Calculated properties

Calculations on a Ga atom (with a share of the trapped electrons; neighbours O at 1.89, 1.92 and 2.08 Å; nearest metal Ga at 2.54 Å; 1.28 Å from the defect) at an O vacancy with one H 2.9 Å away (charge -1; as H on metal; the missing O was bonded to 3 Ga; the metals nearest to the vacant site are Ga at 1.3 Å, Ga at 1.6 Å, Ga at 2.6 Å, Ga at 3.5 Å and Ga at 3.5 Å) in amorphous Ga2O3 with LAK ΔSCF on r2SCAN geometries (remark: not checked against measurements; a learned potential made the glass; metals trap two of the electrons; without the cell's charged background, about 0.2 eV higher per unit of positive charge) yield a Ga 2p BE shift vs. mean Ga BE of the defect-free film of -0.42 eV.

With r2SCAN ΔSCF, we obtain for a Ga atom (neighbours O at 1.82, 1.87 and 1.88 Å; H at 1.54 Å; nearest metal Ga at 2.72 Å; 1.54 Å from the defect) at an O vacancy with one H 3.5 Å away (charge -1; as H on metal; the missing O was bonded to 2 Ga and 1 Zn; the metals nearest to the vacant site are Ga at 1.3 Å, Ga at 1.8 Å, Zn at 2.1 Å, Ga at 3.2 Å and Ga at 3.5 Å) in amorphous Ga-Zn-O with Ga:Zn = 2:1 (remark: not checked against measurements; a learned potential made the glass; metals trap two of the electrons; without the cell's charged background, about 0.2 eV higher per unit of positive charge) a Ga 2p BE shift vs. mean Ga BE of the defect-free film of -0.45 eV.

With r2SCAN ΔSCF, we obtain for a Ga atom (neighbours O at 1.80, 1.80, 1.82 and 1.90 Å; nearest metal Ga at 2.82 Å; 3.75 Å from the defect) at an O vacancy (charge +2; the missing O was bonded to 4 Ga; nearest metals Ga at 2.2 Å, Ga at 2.3 Å, Ga at 3.1 Å, Ga at 3.1 Å and Ga at 3.1 Å) in amorphous In-Ga-O with In:Ga = 1:5 (remark: not checked against measurements; a learned potential made the glass; includes a lasting rearrangement of the glass; without the cell's charged background, about 0.2 eV higher per unit of positive charge) a Ga 2p BE shift vs. mean Ga BE of the defect-free film of -0.60 eV.

With HSE06 ΔSCF on r2SCAN geometries, we obtain for a metal with a share of the trapped electrons at an O vacancy holding one H (charge -1; with two electrons trapped on metals) in amorphous In-Ga oxide (In:Ga = 1:2) (remark: not checked against measurements; a learned potential made the glass; without the cell's charged background, about 0.2 eV higher per unit of positive charge; some sites aren't minima in HSE06; some sites include a lasting rearrangement of the glass; most sites are probably less stable than at charge +1) a ΔEB(Ga 2p) relative to the Ga average in the defect-free film (mean of 17 sites where the atom is Ga) of -0.54 eV, a lowest Ga 2p binding energy shift among 17 Ga sites with respect to the Ga average in the defect-free film of -0.89 eV and a Ga 2p core-level binding energy shift relative to the Ga average in the defect-free film (maximum over 17 sites where the atom is Ga) of -0.07 eV.

With HSE06 ΔSCF on r2SCAN geometries, we obtain for a Ga atom (with a share of the trapped electrons; neighbours O at 1.87, 1.93 and 1.93 Å; nearest metal Zn at 2.58 Å; 1.62 Å from the defect) at an O vacancy (charge 0; the missing O was bonded to 1 Ga and 2 Zn; nearest metals Zn at 1.6 Å, Ga at 1.6 Å, Zn at 2.1 Å, Zn at 3.3 Å and Ga at 3.3 Å) in amorphous In-Ga-Zn oxide (In:Ga:Zn = 1:1:2) (remark: not checked against measurements; a learned potential made the glass; includes a lasting rearrangement of the glass) a Ga 2p BE shift vs. mean Ga BE of the defect-free film of -0.58 eV.

With HSE06 ΔSCF, we obtain for a Ga atom (bonded to 3 O at 1.78 to 1.83 Å and 1 Cl at 2.26 Å; bonded to the added Cl; 6.3 Å into the amorphous InGaZnO4 from the interface) at an O vacancy with added Cl (charge +1; 6.4 Å into the amorphous InGaZnO4 from the interface) in a stack of a-SiO2 on a-InGaZnO4 (model 2) (remark: atoms' shifts narrowly missed their lab check; one small model of the interface; includes a wider rearrangement of the stack) a Ga 2p core-level shift (CLS) referenced to the same atom in the defect-free cell of 0.29 eV.

With LAK ΔSCF on r2SCAN geometries, we obtain for a random atom in amorphous Ga-Zn-O with Ga:Zn = 5:1 (pristine) (remark: not checked against measurements; a learned potential made the glass) a ΔEB(Ga 2p) relative to the Ga average in the defect-free film (mean of 16 sites) of -0.07 eV, a ΔBE(Ga 2p) relative to the Ga mean in the defect-free film (min of 16 sites) of -0.41 eV, a Ga 2p BE shift vs. the defect-free film's Ga mean (highest of 16 sites) of 0.41 eV, a 1-standard-deviation spread of the Ga 2p XPS chemical shift over 16 sites of 0.24 eV, a site-averaged Ga 2p CLS in 4-fold oxygen coordination (6 sites, site BE minus mean Ga BE in the defect-free film) of -0.01 eV and a site-averaged Ga 2p CLS in 5-fold oxygen coordination (10 sites, site BE minus mean Ga BE in the defect-free film) of -0.11 eV.

With LAK ΔSCF on r2SCAN geometries, we obtain for a Ga atom (with a share of the trapped electrons; neighbours O at 1.91, 1.93 and 1.98 Å; nearest metal Ga at 2.45 Å; 2.26 Å from the defect) at an O vacancy holding one H (charge -1; as H on metal; the missing O was bonded to 2 In and 2 Ga; nearest metals Ga at 2.3 Å, In at 2.3 Å, Ga at 2.5 Å, In at 2.7 Å and Ga at 2.8 Å) in amorphous In-Ga-O with In:Ga = 1:1 (remark: not checked against measurements; a learned potential made the glass; it may ionize in a larger cell; metals trap two of the electrons, and in HSE06 such forms are almost never as stable as charge +1; without the cell's charged background, about 0.2 eV higher per unit of positive charge) a Ga 2p BE shift vs. mean Ga BE of the defect-free film of -1.03 eV.

Calculations on a Ga atom (neighbours O at 1.86, 1.86, 1.87 and 1.90 Å; nearest metal Zn at 2.76 Å; 1.98 Å from the defect) at an O vacancy (charge +2; the missing O was bonded to 2 Ga and 1 Zn; nearest metals Ga at 2.0 Å, Zn at 2.5 Å, Zn at 3.1 Å, Ga at 3.2 Å and Zn at 3.4 Å) in amorphous oxide with a metal composition of In:Ga:Zn = 1:3:6 with LAK ΔSCF on r2SCAN geometries (remark: not checked against measurements; a learned potential made the glass; includes a lasting rearrangement of the glass; without the cell's charged background, about 0.2 eV higher per unit of positive charge) yield a Ga 2p BE shift vs. mean Ga BE of the defect-free film of 0.60 eV.

Calculations on a Ga atom (bonded to 3 O at 1.81 to 1.91 Å and 1 Ga at 2.44 Å; 2.2 Å from the defect's centre; 6.6 Å into the amorphous InGa3Zn2O8 from the other interface) at an O vacancy with added 2 H (charge +2; 5.9 Å into the amorphous InGa3Zn2O8 from the interface) in a stack of amorphous HfO2/amorphous InGa3Zn2O8 heterostructure with r2SCAN ΔSCF on HSE06 geometries (remark: atoms' shifts narrowly missed their lab check; one small model of the interface; includes a wider rearrangement of the stack; atoms move off their sites; the passivant doesn't stay bonded at the defect) yield a Ga 2p CLS vs. mean BE inside defect-free a-InGa3Zn2O8 of -0.24 eV.

Calculations on a Ga atom (with a share of the trapped electrons; neighbours O at 1.86, 1.92, 2.01 and 2.35 Å; nearest metal In at 2.76 Å; 3.54 Å from the defect) at an O vacancy holding one H (charge -1; as H on metal; the missing O was bonded to 2 In, 1 Ga and 1 Zn; nearest metals In at 2.1 Å, Zn at 2.1 Å, Ga at 2.3 Å, In at 2.9 Å and Ga at 3.4 Å) in amorphous oxide with a metal composition of In:Ga:Zn = 2:3:1 with LAK ΔSCF on r2SCAN geometries (remark: not checked against measurements; a learned potential made the glass; it may ionize in a larger cell; metals trap two of the electrons, and in HSE06 such forms are almost never as stable as charge +1; without the cell's charged background, about 0.2 eV higher per unit of positive charge) yield a Ga 2p BE shift vs. mean Ga BE of the defect-free film of -0.50 eV.

Calculations on a Ga atom (bonded to 4 O at 1.83 to 1.87 Å; 2.6 Å from the defect's centre; 6.1 Å into the amorphous In3GaZn2O8 from the interface) at an O vacancy (charge 0; 6.8 Å into the amorphous In3GaZn2O8 from the interface) in a stack of amorphous Al2O3 on amorphous In3GaZn2O8 with PBEsol ΔSCF on HSE06 geometries (remark: atoms' shifts narrowly missed their lab check; one small model of the interface; includes a wider rearrangement of the stack; atoms move off their sites) yield a Ga 2p core-level shift (CLS) referenced to the same atom in the defect-free cell of -0.48 eV, an initial-state contribution to the Ga 2p core-level shift relative to the same atom without the defect of -0.49 eV and a final-state component of the Ga 2p CLS vs. the same atom in the defect-free cell of 0.01 eV.

With r2SCAN ΔSCF, we obtain for the metal atom (of those within 4 Å) whose 1s level changes most at interstitial H (charge +1) in amorphous oxide with a metal composition of In:Ga:Zn = 4:1:1 (remark: not checked against measurements; a learned potential made the glass; without the cell's charged background, about 0.2 eV higher per unit of positive charge; some sites aren't minima in HSE06; some sites include a lasting rearrangement of the glass) a ΔEB(Ga 2p) relative to the Ga average in the defect-free film (mean of 4 sites where the atom is Ga) of 0.19 eV, a lowest Ga 2p binding energy shift among 4 Ga sites with respect to the Ga average in the defect-free film of -0.51 eV, a Ga 2p core-level binding energy shift relative to the Ga average in the defect-free film (maximum over 4 sites where the atom is Ga) of 0.58 eV, a ΔEB(In 3d) relative to the In average in the defect-free film (mean of 22 sites where the atom is In) of 0.22 eV, a lowest In 3d binding energy shift among 22 In sites with respect to the In average in the defect-free film of -0.39 eV and an In 3d core-level binding energy shift relative to the In average in the defect-free film (maximum over 22 sites where the atom is In) of 0.74 eV.

With r2SCAN ΔSCF on HSE06 geometries, we obtain for a Ga atom (bonded to 5 O at 1.85 to 2.20 Å; 3.3 Å from the defect's centre; 4.1 Å into the amorphous InGaZnO4 from the interface) at interstitial H (charge +1; 6.8 Å into the amorphous InGaZnO4 from the interface) in a stack of amorphous HfO2/amorphous InGaZnO4 heterostructure (remark: atoms' shifts narrowly missed their lab check; one small model of the interface) a Ga 2p CLS vs. mean BE inside defect-free a-InGaZnO4 of 0.58 eV.

With HSE06 ΔSCF on r2SCAN geometries, we obtain for a Ga atom (neighbours O at 1.89, 1.90, 1.94, 1.98 and 2.08 Å; nearest metal Zn at 3.20 Å; 2.57 Å from the defect) at interstitial H (charge +1; as a hydroxyl; nearest metals Zn at 2.3 Å, Ga at 2.4 Å, Zn at 2.5 Å, Ga at 2.6 Å and Zn at 3.1 Å) in amorphous In-Ga-Zn oxide (In:Ga:Zn = 1:1:4) (remark: not checked against measurements; a learned potential made the glass; includes a lasting rearrangement of the glass; without the cell's charged background, about 0.2 eV higher per unit of positive charge) a Ga 2p BE shift vs. mean Ga BE of the defect-free film of 0.53 eV.

Calculations on the nearest metal to an H on metal at an O vacancy holding two H (charge 0) in amorphous InGaZnO4 with a low mass density of 5.24 g cm⁻³ with LAK ΔSCF on r2SCAN geometries (remark: not checked against measurements; a learned potential made the glass; some sites include a lasting rearrangement of the glass) yield a ΔEB(Ga 2p) relative to the Ga average in the defect-free film (mean of 9 sites where the atom is Ga) of 0.16 eV, a lowest Ga 2p binding energy shift among 9 Ga sites with respect to the Ga average in the defect-free film of -0.08 eV, a Ga 2p core-level binding energy shift relative to the Ga average in the defect-free film (maximum over 9 sites where the atom is Ga) of 0.35 eV and a Ga 2p ΔBE spread (1σ over the 9 selected sites that are Ga) of 0.16 eV.

With HSE06 ΔSCF on r2SCAN geometries, we obtain for a Ga atom (neighbours O at 1.82, 1.88 and 1.94 Å; H at 1.51 Å; nearest metal Zn at 2.76 Å; 1.51 Å from the defect) at an O vacancy holding two H (charge 0; as two H on metals; the missing O was bonded to 1 In and 2 Ga; nearest metals Ga at 2.1 Å, In at 2.1 Å, Ga at 2.4 Å, Ga at 3.2 Å and In at 3.7 Å) in amorphous In-Ga-Zn oxide (In:Ga:Zn = 3:2:1) (remark: not checked against measurements; a learned potential made the glass) a Ga 2p BE shift vs. mean Ga BE of the defect-free film of -0.04 eV.

With HSE06 ΔSCF, we obtain for a Ga atom (bonded to 1 H at 1.72 Å, 2 O at 1.95 to 2.03 Å and 2 Sb at 2.72 Å; 0.9 Å into the GaSb from the interface) in a stack of Al2O3 on Ga-terminated GaSb(001) (remark: atoms' shifts narrowly missed their lab check; one small model of the interface) a Ga 2p BE shift (reference: mean peak position inside the GaSb) of 0.31 eV.

With r2SCAN ΔSCF, we obtain for a Ga atom (with a share of the trapped electrons; neighbours O at 1.88, 1.92 and 2.06 Å; nearest metal Ga at 2.47 Å; 1.7 Å from the defect) at an O vacancy holding one H (charge -1; as H on metal; the missing O was bonded to 2 Ga and 1 Zn; nearest metals Ga at 1.3 Å, Ga at 1.7 Å, Zn at 2.1 Å, Ga at 3.0 Å and Ga at 3.5 Å) in amorphous In-Ga-Zn oxide (In:Ga:Zn = 1:4:1) (remark: not checked against measurements; a learned potential made the glass; metals trap two of the electrons, and in HSE06 such forms are almost never as stable as charge +1; without the cell's charged background, about 0.2 eV higher per unit of positive charge) a Ga 2p BE shift vs. mean Ga BE of the defect-free film of -0.60 eV.

Calculations on a Ga atom (neighbours O at 1.85, 1.87, 1.90, 2.00 and 2.03 Å; nearest metal Ga at 2.92 Å; 2.24 Å from the defect) at an O vacancy (charge +2; the missing O was bonded to 3 In and 1 Ga; nearest metals In at 2.2 Å, Ga at 2.2 Å, In at 2.3 Å, In at 2.5 Å and In at 3.3 Å) in amorphous In-Ga-O with In:Ga = 3:1 with LAK ΔSCF on r2SCAN geometries (remark: not checked against measurements; a learned potential made the glass; the structure isn't a minimum in HSE06; without the cell's charged background, about 0.2 eV higher per unit of positive charge) yield a Ga 2p BE shift vs. mean Ga BE of the defect-free film of 0.17 eV.